DFT results

[HISS + transition-state theory with r2SCAN prefactors] oxygen vacancy in amorphous In–Ga–Zn–O (In:Ga:Zn = 4:2:3) (remark: a learned potential made the glass; not checked against measurements): inter-sample standard deviation of the diffusivity activation energy, charge state +2, between 100 and 400 °C = 0.29 eV
[HSE06 (relaxed in HSE06) + transition-state theory with r2SCAN prefactors] an O vacancy in amorphous In-Ga-Zn oxide (In:Ga:Zn = 10:1:1) (remark: a learned potential made the glass; not checked against measurements): inter-sample standard deviation of the diffusivity activation energy, charge state +2, between 100 and 400 °C = 0.10 eV
[r2SCAN + transition-state theory] O vacancy in a-InGaZnO4 (quench rate 3 K/ps) (remark: a learned potential made the glass; not checked against measurements): inter-sample standard deviation of the diffusivity activation energy, charge state +2, between 100 and 400 °C = 0.34 eV
[HSE06 + transition-state theory with r2SCAN prefactors] an O vacancy in amorphous Ga-Zn oxide (Ga:Zn = 2:1) (remark: a learned potential made the glass; not checked against measurements): inter-sample standard deviation of the diffusivity activation energy, charge state +2, between 100 and 400 °C = 0.30 eV
[DD-PBE0 + transition-state theory with r2SCAN prefactors] interstitial H in amorphous In-Ga-Zn oxide (In:Ga:Zn = 1:1:2) (remark: a learned potential made the glass; the activation energy is too high, to judge by measurements): inter-sample standard deviation of the diffusivity activation energy, charge state +1, between 100 and 400 °C = 0.16 eV
[DD-PBE0 + transition-state theory with r2SCAN prefactors] an O vacancy in amorphous In-Ga-Zn oxide (In:Ga:Zn = 3:1:1) (remark: a learned potential made the glass; not checked against measurements): inter-sample standard deviation of the diffusivity activation energy, charge state +2, between 100 and 400 °C = 0.36 eV
[r2SCAN + transition-state theory] interstitial H in amorphous Ga2O3 (remark: a learned potential made the glass; the activation energy is too high, to judge by measurements): inter-sample standard deviation of the diffusivity activation energy, charge state +1, between 100 and 400 °C = 0.17 eV
[r2SCAN + transition-state theory] H_i defect in amorphous In-Ga oxide, cation ratio In:Ga = 3:1 (remark: a learned potential made the glass; the activation energy is too high, to judge by measurements): inter-sample standard deviation of the diffusivity activation energy, charge state +1, between 100 and 400 °C = 0.22 eV
[DD-PBE0 + transition-state theory with r2SCAN prefactors] interstitial H in amorphous In-Zn oxide (In:Zn = 1:5) (remark: a learned potential made the glass; the activation energy is too high, to judge by measurements): inter-sample standard deviation of the diffusivity activation energy, charge state +1, between 100 and 400 °C = 0.16 eV
[HSE06 + transition-state theory with r2SCAN prefactors] V_O in amorphous In-Ga-O (In:Ga = 2:1 at. ratio) (remark: a learned potential made the glass; not checked against measurements): inter-sample standard deviation of the diffusivity activation energy, charge state +2, between 100 and 400 °C = 0.16 eV
[HISS + transition-state theory with r2SCAN prefactors] oxygen vacancy in amorphous In–Ga–Zn–O (In:Ga:Zn = 1:3:6) (remark: a learned potential made the glass; not checked against measurements): inter-sample standard deviation of the diffusivity activation energy, charge state +2, between 100 and 400 °C = 0.38 eV
[r2SCAN + transition-state theory] V_O in amorphous In-Zn-O (In:Zn = 1:2 at. ratio) (remark: a learned potential made the glass; not checked against measurements): inter-sample standard deviation of the diffusivity activation energy, charge state +2, between 100 and 400 °C = 0.21 eV